First-principles data

Compound; System; Method; Remark; Result
zincblende gallium(III) phosphide; phosphorus self-interstitial, net spin 0 μB at charge +1 and 1 μB at charge 0, in a metastable form at charge 0; DD-r2SCAN; such values missed their lab check; "structural relaxation energy of the q = +1 state from the atomic positions of the q = 0 state 0.60 eV; Huang–Rhys factor on the q = +1 potential energy surface, starting from the q = 0 structure 41; effective harmonic phonon energy of the q = +1 potential energy curve in the +1/0 configuration coordinate diagram 14 meV; structural relaxation energy of the q = 0 state from the atomic positions of the q = +1 state 0.32 eV; Huang–Rhys factor on the q = 0 potential energy surface, starting from the q = +1 structure 22; effective harmonic phonon energy of the q = 0 potential energy curve in the +1/0 configuration coordinate diagram 14 meV"
a Si vacancy near the interface of SiO2 on Si(111); 4.9 Å into the Si from interface 1, at a site bonded to 4 Si; TASK; "one site in one model; a nearby site is lower; a lower state of another sort isn't counted; the defect moves or rebonds away from this site; the same calculation in HSE06 missed its lab check"; effective correlation energy U (negative for negative-U behavior), charge state -1 0.30 eV
interstitial H in amorphous In-W oxide (In:W = 14:1); -; DD-PBE0; "a learned potential made the glass; not checked against measurements; single trapped electrons weren't searched, and may be lower in hybrids; some of its traps are shallow in r2SCAN, and may ionise in a larger cell"; "σ of ε(+1/-1) over sites 0.17 eV; standard deviation over sites of the transition level ε(+1/-1), including any exothermic hop at each charge 0.15 eV"
N solute in the Σ19 (331)/[1-10] symmetrical tilt grain boundary of fcc Cu; one solute atom per 1.11 nm²; r²SCAN; not checked against measurements; free-surface segregation energy from an interstitial site in bulk Cu (negative if bound), solute left where the cleavage finds it -1.04 eV
amorphous In-Ga-Zn oxide (In:Ga:Zn = 3:1:1); "O atom (bonded to 3 In; 3.61 Å from the defect) at an O vacancy holding one H (charge -1; as H on metal; the missing O was bonded to 3 In and 1 Zn; nearest metals In at 2.0 Å, Zn at 2.2 Å, In at 2.3 Å, In at 2.3 Å and Ga at 3.0 Å)"; r²SCAN; "such values missed their lab check; a learned potential made the glass; it may ionize in a larger cell; metals trap two of the electrons, and in HSE06 such forms are almost never as stable as charge +1; includes a lasting rearrangement of the glass"; "¹⁷O quadrupolar coupling constant C_Q 3.35 MHz; asymmetry ηQ of the quadrupole coupling tensor 0.72"
Ge(111), with one H on each top Ge atom; etch step (*Ge)SiBr3 + HCl(g) → *GeH + SiBr3Cl(g) (HCl breaking the last Si-Ge back bond), 1.25 nm² cell; r2SCAN+rVV10; its k-points omit Γ, so the gap may be too wide; "computed energy gap Eg of the thin slab with its surface states prior to the reaction 1.49 eV; computed band gap of the thin slab at the transition state, including surface states 1.03 eV; computed electronic gap of the thin product slab (surface states included, no gas-phase products present) 1.49 eV"
bond scission step CHC* → C2* + H* on the Al/Rh-terminated (110) facet of RhAl decorated with Al adatoms at 15.8 nm⁻²; 1.01 nm² cell; optB88-vdW//rev-vdW-DF2; "the same calculation in rev-vdW-DF2 missed its lab check on clean surfaces' barriers; the surface itself rearranges; an adsorbed state may be short-lived"; barrier height from the adsorbed reactant to the transition state 1.63 eV
amorphous In-Ga-O with In:Ga = 1:2; "O atom (bonded to 1 In and 2 Ga; 2.37 Å from the defect) at interstitial H (charge +1; as a hydroxyl; nearest metals Ga at 2.5 Å, Ga at 2.7 Å, Ga at 2.7 Å, In at 2.7 Å and Ga at 3.3 Å)"; HSE06 on r2SCAN geometries; "such values missed their lab check; a learned potential made the glass"; ¹⁷O quadrupolar coupling constant C_Q 5.82 MHz
surface reaction SiBr₃CH₃(a) → SiBr₃(a) + CH₃(a) on ZrSi₂(021) terminated by Si (cell with c < a < b); -; harmonic transition-state theory on rev-vdW-DF2; "this method missed its lab check on barriers; only an estimate, as no saddle converged; further bonds break past the saddle"; "200 °C forward rate constant, log10(k/s⁻¹) 2.2; 300 °C forward rate constant, log10(k/s⁻¹) 4.0; 400 °C forward rate constant, log10(k/s⁻¹) 5.2; log10 kb (s⁻¹ per site, unit coverages) at 300 °C -6.4; log10 of the reactive uptake coefficient per gas-surface collision at T = 300 °C -8.8"
Sn_5 on Mo(110)-(2×1)-O (0.5 ML, threefold hollow sites); lowest form found, unreacted with the surface; r2SCAN+rVV10; "this method missed its lab check; a larger cell may hold a lower, longer shape"; "energy released per atom when isolated adatoms aggregate into the cluster (positive if exothermic) -0.02 eV; E_(N−1) + E1 − EN (adsorbed clusters and isolated adatom) 0.26 eV; per-atom atomization energy of the supported cluster, to free atoms and the bare surface 3.56 eV; dissociation energy into adsorbed 3-atom and 2-atom clusters 0.00 eV"
normal Hf-O bond at the orthorhombic Hf₀.₅Zr₀.₅O₂(100)/amorphous Al₂O₃ interface; 0.0 Å into the amorphous Al2O3 from interface 1, total charge 0, reaction: among the atoms of Hf-O + H2O, a step that breaks Al-O, Al-O, Al-O and O-H and forms Zr-O, Hf-O, Al-O, Al-O, Al-O and O-H; r²SCAN; "one path at one site in one model; a more direct path may be much lower; only H's modes are counted, with one too many at the saddle; not checked against measurements"; "ZPE correction to the forward barrier (H) -0.019 eV; ZPE(TS) − ZPE(initial state), D isotope -0.014 eV; ΔE_ZPE,rev (H) -0.005 eV; zero-point contribution to the barrier of the back reaction with deuterium -0.004 eV; ΔZPE of reaction for H -0.014 eV; ΔZPE of reaction for D -0.010 eV"
hydroxylated monoclinic HfO₂(-111) surface (2.3 terminal OH/nm², 2.3 bridging OH/nm²); "C atom (bonded to H, 2 C and Hf; one of 10 alike) of intact adsorbed HfCp2Cl2, coverage 0.76 per nm²"; r2SCAN+rVV10; -; "length of the C–H bond 1.08 Å; shortest C–C bond length 1.41 Å; largest bonded C–C distance 1.42 Å; length of the C–Hf bond 2.52 Å; height h above the top non-H atom of the adsorbate-free slab 3.1 Å"